Calculated properties

| formula | symmetry | theory | result |
|---|---|---|---|
| PtIrRh<sub>2</sub>La<sub>6</sub> | R3, No. 146 | r²SCAN | unscreened plasma energy of the conduction electrons 2.35 eV; position of the lowest plasmon resonance 10.62 eV; fraction of incident sunlight absorbed by an opaque specimen 47 %; fraction of daylight transmitted by a 10-nm-thick film 31 %; hyperbolic window width 0.00 eV; absorptive part ε<sub>2</sub> of the interband dielectric function averaged from 800 to 2500 nm 33 |
| Mg4AgZn2 | R-3m | r²SCAN | unscreened plasma energy of the conduction electrons 6.94 eV; smallest principal Drude plasma energy ħω_p 6.53 eV; position of the lowest plasmon resonance 10.89 eV; plasmonic figure of merit −ε′/ε″ at 633 nm 0.53; fraction of incident sunlight absorbed by an opaque specimen 24 %; fraction of daylight transmitted by a 10-nm-thick film 16 % |
| Zn<sub>3</sub>Cu<sub>8</sub>Y | P3m1, No. 156 | r²SCAN | unscreened plasma energy of the conduction electrons 4.31 eV; smallest principal Drude plasma energy ħω_p 3.53 eV; position of the lowest plasmon resonance 11.53 eV; plasmonic figure of merit −ε′/ε″ at 633 nm 0.91; fraction of incident sunlight absorbed by an opaque specimen 27 %; fraction of daylight transmitted by a 10-nm-thick film 29 % |
| YbSe<sub>2</sub> | P4/nmm, No. 129 | r²SCAN | unscreened plasma energy of the conduction electrons 4.44 eV; smallest principal Drude plasma energy ħω_p 0.84 eV; position of the lowest plasmon resonance 2.93 eV; transparency bandwidth above the plasmon resonance 0.00 eV; plasmonic figure of merit −ε′/ε″ at 633 nm 1.7; fraction of incident sunlight absorbed by an opaque specimen 42 % |